DFT results

According to r2SCAN meta-GGA, AuSc3O6 (P-1) has an electron density-of-states effective mass of 2.2 m₀, an effective density of states in the conduction band at 300 K of 8.5e+19 per cm³, an energy of the next conduction band above the lowest one of 2.06 eV, an effective mass of a hole (m*h) of 2.2 m₀, a DOS effective mass m*_DOS (holes) of 2.4 m₀ and an effective density of states at the valence band edge at 300 K of 9.2e+19 per cm³.
At the r2SCAN+rVV10 level, RbK3Ag2Bi2 (Pm) shows an electron density-of-states effective mass of 0.23 m₀, an effective density of states in the conduction band at 300 K of 2.7e+18 per cm³, an energy of the next conduction band above the lowest one of 0.17 eV, an effective mass of a hole (m*h) of 2.3 m₀, a DOS effective mass m*_DOS (holes) of 2.8 m₀ and an effective density of states at the valence band edge at 300 K of 1.2e+20 per cm³.
According to r2SCAN+rVV10, C12H16CoN2O8 (Imm2) has an electron density-of-states effective mass of 13 m₀, an effective density of states in the conduction band at 300 K of 1.2e+21 per cm³, an energy difference from the first conduction band to the next with the same spin of 0.00 eV, a DOS effective mass m*_DOS (holes) of 25 m₀, an effective density of states at the valence band edge at 300 K of 3.1e+21 per cm³ and an energy offset ΔE to the next same-spin valence band of 0.03 eV.
At the r2SCAN meta-GGA level, high-BaSi2O5 shows an electron density-of-states effective mass of 0.48 m₀, an effective density of states in the conduction band at 300 K of 8.4e+18 per cm³, an energy of the next conduction band above the lowest one of 0.72 eV, an effective mass of a hole (m*h) of 11 m₀, a DOS effective mass m*_DOS (holes) of 6.2 m₀ and an effective density of states at the valence band edge at 300 K of 3.9e+20 per cm³.
According to r2SCAN meta-GGA, Ba5Ir2O9 (P321) has an electron density-of-states effective mass of 8.3 m₀, an effective density of states in the conduction band at 300 K of 6e+20 per cm³, an energy of the next conduction band above the lowest one of 0.09 eV, an effective mass of a hole (m*h) of 7.4 m₀, a DOS effective mass m*_DOS (holes) of 8.9 m₀ and an effective density of states at the valence band edge at 300 K of 6.6e+20 per cm³.
At the r2SCAN+U level, MgFeV(P2O7)2 (P1) shows an electron density-of-states effective mass of 29 m₀, an effective density of states in the conduction band at 300 K of 4e+21 per cm³, an energy difference from the first conduction band to the next with the same spin of 0.02 eV, a DOS effective mass m*_DOS (holes) of 21 m₀, an effective density of states at the valence band edge at 300 K of 2.5e+21 per cm³ and an energy offset ΔE to the next same-spin valence band of 0.02 eV.
At the r2SCAN meta-GGA level, MoN2 (P-6m2) shows an electron density-of-states effective mass of 1.2 m₀, an effective density of states in the conduction band at 300 K of 3.1e+19 per cm³, an energy of the next conduction band above the lowest one of 2.36 eV, an effective mass of a hole (m*h) of 0.44 m₀, a DOS effective mass m*_DOS (holes) of 0.70 m₀ and an effective density of states at the valence band edge at 300 K of 1.5e+19 per cm³.
At the r2SCAN+rVV10 level, OsBr5 (P-1) shows an electron density-of-states effective mass of 8.2 m₀, an effective density of states in the conduction band at 300 K of 5.8e+20 per cm³, an energy difference from the first conduction band to the next with the same spin of 0.00 eV, an effective mass of a hole (m*h) of 3.1 m₀, a DOS effective mass m*_DOS (holes) of 5.0 m₀ and an effective density of states at the valence band edge at 300 K of 2.8e+20 per cm³.
At the r2SCAN+U+rVV10 level, TlCrCl3 (Pnma) shows an electron density-of-states effective mass of 1.5 m₀, an effective density of states in the conduction band at 300 K of 4.6e+19 per cm³, an energy difference from the first conduction band to the next with the same spin of 0.11 eV, an effective mass of a hole (m*h) of 4.8 m₀, a DOS effective mass m*_DOS (holes) of 9.0 m₀ and an effective density of states at the valence band edge at 300 K of 6.7e+20 per cm³.
At the r2SCAN meta-GGA level, Ba3Sr4O7 (Immm) shows an electron density-of-states effective mass of 1.3 m₀, an effective density of states in the conduction band at 300 K of 3.5e+19 per cm³, an energy of the next conduction band above the lowest one of 0.10 eV, an effective mass of a hole (m*h) of 1.1 m₀, a DOS effective mass m*_DOS (holes) of 3.7 m₀ and an effective density of states at the valence band edge at 300 K of 1.8e+20 per cm³.
At the r2SCAN+rVV10 level, NbSeCl3 (P2/c) shows an electron density-of-states effective mass of 2.2 m₀, an effective density of states in the conduction band at 300 K of 7.9e+19 per cm³, an energy of the next conduction band above the lowest one of 0.27 eV, an effective mass of a hole (m*h) of 2.1 m₀, a DOS effective mass m*_DOS (holes) of 2.0 m₀ and an effective density of states at the valence band edge at 300 K of 7.3e+19 per cm³.
At the r2SCAN meta-GGA level, LiSr2US5 (Cmc2_1) shows an electron density-of-states effective mass of 8.6 m₀, an effective density of states in the conduction band at 300 K of 6.3e+20 per cm³, an energy difference from the first conduction band to the next with the same spin of 0.00 eV, a DOS effective mass m*_DOS (holes) of 20 m₀, an effective density of states at the valence band edge at 300 K of 2.2e+21 per cm³ and an energy offset ΔE to the next same-spin valence band of 0.00 eV.
According to r2SCAN meta-GGA, LiZrO(PO4) (C2/c) has an electron density-of-states effective mass of 2.2 m₀, an effective density of states in the conduction band at 300 K of 8e+19 per cm³, an energy of the next conduction band above the lowest one of 0.17 eV, an effective mass of a hole (m*h) of 0.83 m₀, a DOS effective mass m*_DOS (holes) of 10 m₀ and an effective density of states at the valence band edge at 300 K of 7.9e+20 per cm³.
According to r2SCAN+rVV10, K4ScPu3Te8 (R-3m) has an electron density-of-states effective mass of 15 m₀, an effective density of states in the conduction band at 300 K of 1.5e+21 per cm³, an energy difference from the first conduction band to the next with the same spin of 0.00 eV, an energy of the opposite-spin conduction band minimum above the CBM of 0.70 eV, a DOS effective mass m*_DOS (holes) of 13 m₀ and an effective density of states at the valence band edge at 300 K of 1.1e+21 per cm³.
According to r2SCAN meta-GGA, La3AmZr4O14 (R-3m) has an electron density-of-states effective mass of 8.3 m₀, an effective density of states in the conduction band at 300 K of 6e+20 per cm³, an energy difference from the first conduction band to the next with the same spin of 1.56 eV, an energy of the opposite-spin conduction band minimum above the CBM of 1.63 eV, an effective mass of a hole (m*h) of 19 m₀ and a DOS effective mass m*_DOS (holes) of 13 m₀.
At the r2SCAN+U+rVV10 level, NaYMnBr6 (P-31c) shows an electron density-of-states effective mass of 6.4 m₀, an effective density of states in the conduction band at 300 K of 4e+20 per cm³, an energy difference from the first conduction band to the next with the same spin of 0.04 eV, an effective mass of a hole (m*h) of 10 m₀, a DOS effective mass m*_DOS (holes) of 13 m₀ and an effective density of states at the valence band edge at 300 K of 1.1e+21 per cm³.
According to r2SCAN+rVV10, Rb2AuCl (Cmcm) has an electron density-of-states effective mass of 1.2 m₀, an effective density of states in the conduction band at 300 K of 3.2e+19 per cm³, an energy of the next conduction band above the lowest one of 1.60 eV, an effective mass of a hole (m*h) of 0.82 m₀, a DOS effective mass m*_DOS (holes) of 1.5 m₀ and an effective density of states at the valence band edge at 300 K of 4.6e+19 per cm³.
According to r2SCAN+rVV10, PbCeAg2Cl8 (P2/m) has an electron density-of-states effective mass of 35 m₀, an effective density of states in the conduction band at 300 K of 5.2e+21 per cm³, an energy of the next conduction band above the lowest one of 0.12 eV, an effective mass of a hole (m*h) of 1.5 m₀, a DOS effective mass m*_DOS (holes) of 5.6 m₀ and an effective density of states at the valence band edge at 300 K of 3.3e+20 per cm³.
According to r2SCAN meta-GGA, Sr2LuRuO6 (P21/c) has an electron density-of-states effective mass of 1.9 m₀, an effective density of states in the conduction band at 300 K of 6.3e+19 per cm³, an energy difference from the first conduction band to the next with the same spin of 0.38 eV, an effective mass of a hole (m*h) of 4.2 m₀, a DOS effective mass m*_DOS (holes) of 5.8 m₀ and an effective density of states at the valence band edge at 300 K of 3.5e+20 per cm³.
At the r2SCAN+U level, Mg3Fe2O7 (Cmc2_1) shows an electron density-of-states effective mass of 9.7 m₀, an effective density of states in the conduction band at 300 K of 7.6e+20 per cm³, an energy difference from the first conduction band to the next with the same spin of 0.00 eV, an effective mass of a hole (m*h) of 2.8 m₀, a DOS effective mass m*_DOS (holes) of 3.2 m₀ and an effective density of states at the valence band edge at 300 K of 1.4e+20 per cm³.
According to r2SCAN+rVV10, C3H14Cl5N (Cc) has an electron density-of-states effective mass of 0.63 m₀, an effective density of states in the conduction band at 300 K of 1.2e+19 per cm³, an energy of the next conduction band above the lowest one of 0.49 eV, an effective mass of a hole (m*h) of 12 m₀, a DOS effective mass m*_DOS (holes) of 13 m₀ and an effective density of states at the valence band edge at 300 K of 1.2e+21 per cm³.
According to r2SCAN+rVV10, Li2PbGeTe4 (Cm) has an electron density-of-states effective mass of 0.72 m₀, an effective density of states in the conduction band at 300 K of 1.5e+19 per cm³, an energy of the next conduction band above the lowest one of 0.81 eV, an effective mass of a hole (m*h) of 0.52 m₀, a DOS effective mass m*_DOS (holes) of 0.53 m₀ and an effective density of states at the valence band edge at 300 K of 9.6e+18 per cm³.
At the r2SCAN meta-GGA level, Tl3PbCd2F9 (P-3m1) shows an electron density-of-states effective mass of 3.1 m₀, an effective density of states in the conduction band at 300 K of 1.4e+20 per cm³, an energy of the next conduction band above the lowest one of 0.00 eV, an effective mass of a hole (m*h) of 1.6 m₀, a DOS effective mass m*_DOS (holes) of 2.3 m₀ and an effective density of states at the valence band edge at 300 K of 9e+19 per cm³.
According to r2SCAN+U, Zn2CrSbO6 (P2_1/m) has an electron density-of-states effective mass of 0.32 m₀, an effective density of states in the conduction band at 300 K of 4.5e+18 per cm³, an energy difference from the first conduction band to the next with the same spin of 1.11 eV, an energy of the opposite-spin conduction band minimum above the CBM of 0.01 eV, an effective mass of a hole (m*h) of 4.7 m₀ and a DOS effective mass m*_DOS (holes) of 3.5 m₀.